HgSn4SeTe4 [I4mm, No. 107] | DFT (r2SCAN) | volume: 30.6 Å³/atom
InFe4Ti [F-43m, No. 216], +0.8% biaxial strain parallel to (111) | MACE-MPA-0 (machine-learned potential) | ΔE vs. the undeformed cell: 1.473 meV/atom | average of the two in-plane principal stresses (tension taken as positive): 2.147 GPa